Simulation summary

NbSe₂Ta₂Te₄ (Cm, No. 8), uniaxial strain ε = +0.75% along [001]; PBE+D3(BJ); theoretical bandgap: 0.00 eV
CdO₂Sn (P4mm, No. 99); rev-vdW-DF2; theoretical bandgap: 0.00 eV
baddeleyite-type O₂Ti (P2₁/c, No. 14), (100) plane strained biaxially by +3%; DFT-PBE; theoretical bandgap: 2.19 eV [expt.: unstrained O2Ti (tetragonal): band gap 3.1 eV]
Pb2ZrHfO6 (P4/mmm); HSEsol; theoretical bandgap: 3.39 eV
tetragonal O₂Zr, (001) biaxial strain, ε∥ = +3%, ε⊥ = 0; r²SCAN+SOC; theoretical bandgap: 4.08 eV [expt.: unstrained O2Zr (tetragonal, P42/nmc): band gap 5.8 eV]
TaN (P-62m), -3% biaxial strain in the (0001) plane, other dimensions held; revTPSS; theoretical bandgap: 0.00 eV [expt.: unstrained TaN (ε, hexagonal, P-62m): band gap 0 eV (a metal, no gap)]
NaO₆ScSn₂ (I4̄2m, No. 121); DFT-PBEsol; theoretical bandgap: 1.50 eV
WVSSe3, sheet, on the lattice of WMoSSe3; RPBE+SOC; theoretical bandgap: 0.00 eV